{"formula": "ScIn3S6", "sg": "P21/m", "xc": "r2SCAN+D3(BJ)-ATM", "volume [Å³ per atom]": 20.7}